Calculated properties

We ran r²SCAN on Cr<sub>3</sub>NiMg<sub>2</sub>S<sub>8</sub> (space group R-3m) and found that its phonon contribution to the Helmholtz free energy (T = 50 K) is 46 meV per atom, its phonon contribution to the Helmholtz free energy (T = 100 K) is 44 meV per atom, its phonon contribution to the Helmholtz free energy (T = 200 K) is 32 meV per atom, its phonon contribution to the Helmholtz free energy (T = 298 K) is 11 meV per atom, its phonon contribution to the Helmholtz free energy (T = 600 K) is -93 meV per atom and its phonon contribution to the Helmholtz free energy (T = 1000 K) is -290 meV per atom.

We ran r²SCAN+rVV10 on InSbS (space group C2/m) and found that its phonon contribution to the Helmholtz free energy (T = 50 K) is 27 meV per atom, its phonon contribution to the Helmholtz free energy (T = 100 K) is 21 meV per atom, its phonon contribution to the Helmholtz free energy (T = 200 K) is -4 meV per atom, its phonon contribution to the Helmholtz free energy (T = 298 K) is -39 meV per atom, its phonon contribution to the Helmholtz free energy (T = 600 K) is -190 meV per atom and its phonon contribution to the Helmholtz free energy (T = 1000 K) is -450 meV per atom.

When 2H-AgGaO2 (space group P63/mmc) is calculated with r²SCAN, the phonon contribution to the Helmholtz free energy (T = 50 K) is 60 meV per atom, the phonon contribution to the Helmholtz free energy (T = 100 K) is 58 meV per atom, the phonon contribution to the Helmholtz free energy (T = 200 K) is 47 meV per atom, the phonon contribution to the Helmholtz free energy (T = 298 K) is 28 meV per atom, the phonon contribution to the Helmholtz free energy (T = 600 K) is -67 meV per atom and the phonon contribution to the Helmholtz free energy (T = 1000 K) is -248 meV per atom.

We ran r²SCAN on ZnCa (space group Cmcm) and found that its phonon contribution to the Helmholtz free energy (T = 50 K) is 22 meV per atom, its phonon contribution to the Helmholtz free energy (T = 100 K) is 16 meV per atom, its phonon contribution to the Helmholtz free energy (T = 200 K) is -8 meV per atom, its phonon contribution to the Helmholtz free energy (T = 298 K) is -44 meV per atom, its phonon contribution to the Helmholtz free energy (T = 600 K) is -200 meV per atom and its phonon contribution to the Helmholtz free energy (T = 1000 K) is -466 meV per atom.

When Y<sub>5</sub>Ge<sub>4</sub> (space group Cmce) is calculated with r²SCAN, the phonon contribution to the Helmholtz free energy (T = 50 K) is 25 meV per atom, the phonon contribution to the Helmholtz free energy (T = 100 K) is 20 meV per atom, the phonon contribution to the Helmholtz free energy (T = 200 K) is -1 meV per atom, the phonon contribution to the Helmholtz free energy (T = 298 K) is -34 meV per atom, the phonon contribution to the Helmholtz free energy (T = 600 K) is -180 meV per atom and the phonon contribution to the Helmholtz free energy (T = 1000 K) is -433 meV per atom.

When AlYC (space group Cmcm) is calculated with r²SCAN+rVV10, the phonon contribution to the Helmholtz free energy (T = 50 K) is 60 meV per atom, the phonon contribution to the Helmholtz free energy (T = 100 K) is 59 meV per atom, the phonon contribution to the Helmholtz free energy (T = 200 K) is 50 meV per atom, the phonon contribution to the Helmholtz free energy (T = 298 K) is 33 meV per atom, the phonon contribution to the Helmholtz free energy (T = 600 K) is -57 meV per atom and the phonon contribution to the Helmholtz free energy (T = 1000 K) is -232 meV per atom.

We ran r²SCAN+rVV10 on niobium oxytrifluoride (space group Aem2) and found that its phonon contribution to the Helmholtz free energy (T = 50 K) is 60 meV per atom, its phonon contribution to the Helmholtz free energy (T = 100 K) is 58 meV per atom, its phonon contribution to the Helmholtz free energy (T = 200 K) is 47 meV per atom, its phonon contribution to the Helmholtz free energy (T = 298 K) is 27 meV per atom, its phonon contribution to the Helmholtz free energy (T = 600 K) is -71 meV per atom and its phonon contribution to the Helmholtz free energy (T = 1000 K) is -256 meV per atom.

When Ta<sub>4</sub>Sr<sub>5</sub>O<sub>15</sub> (space group P-3c1) is calculated with r²SCAN, the phonon contribution to the Helmholtz free energy (T = 50 K) is 60 meV per atom, the phonon contribution to the Helmholtz free energy (T = 100 K) is 58 meV per atom, the phonon contribution to the Helmholtz free energy (T = 200 K) is 46 meV per atom, the phonon contribution to the Helmholtz free energy (T = 298 K) is 27 meV per atom, the phonon contribution to the Helmholtz free energy (T = 600 K) is -71 meV per atom and the phonon contribution to the Helmholtz free energy (T = 1000 K) is -256 meV per atom.

When ZnMg<sub>2</sub>S<sub>3</sub> (space group Cc) is calculated with r²SCAN, the phonon contribution to the Helmholtz free energy (T = 50 K) is 44 meV per atom, the phonon contribution to the Helmholtz free energy (T = 100 K) is 41 meV per atom, the phonon contribution to the Helmholtz free energy (T = 200 K) is 28 meV per atom, the phonon contribution to the Helmholtz free energy (T = 298 K) is 5 meV per atom, the phonon contribution to the Helmholtz free energy (T = 600 K) is -106 meV per atom and the phonon contribution to the Helmholtz free energy (T = 1000 K) is -312 meV per atom.

When FeBaKO<sub>3</sub> (space group Cmce) is calculated with r²SCAN+U, the phonon contribution to the Helmholtz free energy (T = 50 K) is 47 meV per atom, the phonon contribution to the Helmholtz free energy (T = 100 K) is 43 meV per atom, the phonon contribution to the Helmholtz free energy (T = 200 K) is 27 meV per atom, the phonon contribution to the Helmholtz free energy (T = 298 K) is 2 meV per atom, the phonon contribution to the Helmholtz free energy (T = 600 K) is -116 meV per atom and the phonon contribution to the Helmholtz free energy (T = 1000 K) is -329 meV per atom.

When Cs2CaEuBi2 (space group P-4m2) is calculated with r²SCAN+rVV10, the phonon contribution to the Helmholtz free energy (T = 50 K) is 11 meV per atom, the phonon contribution to the Helmholtz free energy (T = 100 K) is -1 meV per atom, the phonon contribution to the Helmholtz free energy (T = 200 K) is -40 meV per atom, the phonon contribution to the Helmholtz free energy (T = 298 K) is -91 meV per atom, the phonon contribution to the Helmholtz free energy (T = 600 K) is -293 meV per atom and the phonon contribution to the Helmholtz free energy (T = 1000 K) is -620 meV per atom.

When V<sub>2</sub>TiO<sub>4</sub> (space group Fd-3m) is calculated with r²SCAN+U, the phonon contribution to the Helmholtz free energy (T = 50 K) is 69 meV per atom, the phonon contribution to the Helmholtz free energy (T = 100 K) is 68 meV per atom, the phonon contribution to the Helmholtz free energy (T = 200 K) is 61 meV per atom, the phonon contribution to the Helmholtz free energy (T = 298 K) is 47 meV per atom, the phonon contribution to the Helmholtz free energy (T = 600 K) is -31 meV per atom and the phonon contribution to the Helmholtz free energy (T = 1000 K) is -190 meV per atom.

When lanthanum tantalate (space group P2/c) is calculated with r²SCAN, the phonon contribution to the Helmholtz free energy (T = 50 K) is 63 meV per atom, the phonon contribution to the Helmholtz free energy (T = 100 K) is 61 meV per atom, the phonon contribution to the Helmholtz free energy (T = 200 K) is 51 meV per atom, the phonon contribution to the Helmholtz free energy (T = 298 K) is 33 meV per atom, the phonon contribution to the Helmholtz free energy (T = 600 K) is -59 meV per atom and the phonon contribution to the Helmholtz free energy (T = 1000 K) is -236 meV per atom.

When Sn<sub>3</sub>Se<sub>2</sub>S<sub>2</sub> (space group C2/m) is calculated with r²SCAN+rVV10, the phonon contribution to the Helmholtz free energy (T = 50 K) is 27 meV per atom, the phonon contribution to the Helmholtz free energy (T = 100 K) is 21 meV per atom, the phonon contribution to the Helmholtz free energy (T = 200 K) is -3 meV per atom, the phonon contribution to the Helmholtz free energy (T = 298 K) is -38 meV per atom, the phonon contribution to the Helmholtz free energy (T = 600 K) is -187 meV per atom and the phonon contribution to the Helmholtz free energy (T = 1000 K) is -445 meV per atom.

When tin(IV) iodate (space group P-1) is calculated with r²SCAN+rVV10, the phonon contribution to the Helmholtz free energy (T = 50 K) is 64 meV per atom, the phonon contribution to the Helmholtz free energy (T = 100 K) is 62 meV per atom, the phonon contribution to the Helmholtz free energy (T = 200 K) is 49 meV per atom, the phonon contribution to the Helmholtz free energy (T = 298 K) is 29 meV per atom, the phonon contribution to the Helmholtz free energy (T = 600 K) is -70 meV per atom and the phonon contribution to the Helmholtz free energy (T = 1000 K) is -256 meV per atom.

We ran r²SCAN on TiSrSi<sub>3</sub>O<sub>9</sub> (space group P-6c2) and found that its phonon contribution to the Helmholtz free energy (T = 50 K) is 90 meV per atom, its phonon contribution to the Helmholtz free energy (T = 100 K) is 89 meV per atom, its phonon contribution to the Helmholtz free energy (T = 200 K) is 81 meV per atom, its phonon contribution to the Helmholtz free energy (T = 298 K) is 68 meV per atom, its phonon contribution to the Helmholtz free energy (T = 600 K) is -5 meV per atom and its phonon contribution to the Helmholtz free energy (T = 1000 K) is -153 meV per atom.

We ran r²SCAN on bismuth copper oxytelluride (space group P4/nmm) and found that its phonon contribution to the Helmholtz free energy (T = 50 K) is 26 meV per atom, its phonon contribution to the Helmholtz free energy (T = 100 K) is 19 meV per atom, its phonon contribution to the Helmholtz free energy (T = 200 K) is -7 meV per atom, its phonon contribution to the Helmholtz free energy (T = 298 K) is -44 meV per atom, its phonon contribution to the Helmholtz free energy (T = 600 K) is -201 meV per atom and its phonon contribution to the Helmholtz free energy (T = 1000 K) is -469 meV per atom.

We ran r²SCAN+U on SrCoSe<sub>2</sub>O<sub>8</sub> (space group R-3) and found that its phonon contribution to the Helmholtz free energy (T = 50 K) is 70 meV per atom, its phonon contribution to the Helmholtz free energy (T = 100 K) is 68 meV per atom, its phonon contribution to the Helmholtz free energy (T = 200 K) is 56 meV per atom, its phonon contribution to the Helmholtz free energy (T = 298 K) is 37 meV per atom, its phonon contribution to the Helmholtz free energy (T = 600 K) is -56 meV per atom and its phonon contribution to the Helmholtz free energy (T = 1000 K) is -233 meV per atom.

When half-Heusler PtMgSb is calculated with r²SCAN, the phonon contribution to the Helmholtz free energy (T = 50 K) is 28 meV per atom, the phonon contribution to the Helmholtz free energy (T = 100 K) is 23 meV per atom, the phonon contribution to the Helmholtz free energy (T = 200 K) is 1 meV per atom, the phonon contribution to the Helmholtz free energy (T = 298 K) is -32 meV per atom, the phonon contribution to the Helmholtz free energy (T = 600 K) is -175 meV per atom and the phonon contribution to the Helmholtz free energy (T = 1000 K) is -425 meV per atom.

We ran r²SCAN+rVV10 on Cu2WSe4 (space group I-42m) and found that its phonon contribution to the Helmholtz free energy (T = 50 K) is 29 meV per atom, its phonon contribution to the Helmholtz free energy (T = 100 K) is 24 meV per atom, its phonon contribution to the Helmholtz free energy (T = 200 K) is 2 meV per atom, its phonon contribution to the Helmholtz free energy (T = 298 K) is -31 meV per atom, its phonon contribution to the Helmholtz free energy (T = 600 K) is -174 meV per atom and its phonon contribution to the Helmholtz free energy (T = 1000 K) is -424 meV per atom.

When HfP<sub>2</sub>S<sub>6</sub> (space group R3) is calculated with r²SCAN+rVV10, the phonon contribution to the Helmholtz free energy (T = 50 K) is 50 meV per atom, the phonon contribution to the Helmholtz free energy (T = 100 K) is 47 meV per atom, the phonon contribution to the Helmholtz free energy (T = 200 K) is 33 meV per atom, the phonon contribution to the Helmholtz free energy (T = 298 K) is 10 meV per atom, the phonon contribution to the Helmholtz free energy (T = 600 K) is -99 meV per atom and the phonon contribution to the Helmholtz free energy (T = 1000 K) is -301 meV per atom.

We ran r²SCAN+rVV10 on La<sub>4</sub>N<sub>2</sub>Te<sub>2</sub>Se (space group C2/m) and found that its phonon contribution to the Helmholtz free energy (T = 50 K) is 32 meV per atom, its phonon contribution to the Helmholtz free energy (T = 100 K) is 27 meV per atom, its phonon contribution to the Helmholtz free energy (T = 200 K) is 5 meV per atom, its phonon contribution to the Helmholtz free energy (T = 298 K) is -28 meV per atom, its phonon contribution to the Helmholtz free energy (T = 600 K) is -170 meV per atom and its phonon contribution to the Helmholtz free energy (T = 1000 K) is -417 meV per atom.

When La<sub>3</sub>Ge<sub>6</sub>N<sub>11</sub> (space group P4bm) is calculated with r²SCAN, the phonon contribution to the Helmholtz free energy (T = 50 K) is 73 meV per atom, the phonon contribution to the Helmholtz free energy (T = 100 K) is 72 meV per atom, the phonon contribution to the Helmholtz free energy (T = 200 K) is 62 meV per atom, the phonon contribution to the Helmholtz free energy (T = 298 K) is 46 meV per atom, the phonon contribution to the Helmholtz free energy (T = 600 K) is -39 meV per atom and the phonon contribution to the Helmholtz free energy (T = 1000 K) is -206 meV per atom.

We ran r²SCAN on V3GaC2 (space group P63/mmc) and found that its phonon contribution to the Helmholtz free energy (T = 50 K) is 71 meV per atom, its phonon contribution to the Helmholtz free energy (T = 100 K) is 70 meV per atom, its phonon contribution to the Helmholtz free energy (T = 200 K) is 63 meV per atom, its phonon contribution to the Helmholtz free energy (T = 298 K) is 48 meV per atom, its phonon contribution to the Helmholtz free energy (T = 600 K) is -31 meV per atom and its phonon contribution to the Helmholtz free energy (T = 1000 K) is -192 meV per atom.